Computed values

compound & space group & system & functional & remark & quadrupole coupling eQVzz/h of ¹⁷O [MHz] & net spin on the atom (in its Voronoi cell) [electrons] \\
\hline
corundum (alumina) & - & C replacing Al paired with Mg replacing Al, charge -1, spin 1/2, about C1 symmetry, nucleus: O with 1 C at 1.37 Å, 1 Mg at 2.01 Å and 2 Al at 2.08 to 2.12 Å, 1.37 Å from the atom with the most spin & r2SCAN on HSE06 geometries & - & -9.48 & 0.059 \\
m-zirconia & - & F replacing O paired with Mg replacing Zr, charge 0, spin 1/2, on the O site with 3 Zr at a mean 2.09 Å, about C1 symmetry, nucleus: O with 2 Zr at 2.01 to 2.02 Å and 1 Mg at 2.15 Å, 2.73 Å from the atom with the most spin & r2SCAN on HSE06 geometries & this charge is never the stable one & 1.18 & 0.053 \\
monoclinic HfO2 & P21/c & Mg on Hf's site next to W on Hf's site, charge +1, spin 1/2, about C1 symmetry, nucleus: O with 1 Mg at 2.01 Å and 2 Hf at 2.01 to 2.05 Å, 2.75 Å from the atom with the most spin & r2SCAN on HSE06 geometries & this charge is never the stable one & 0.98 & 0.047 \\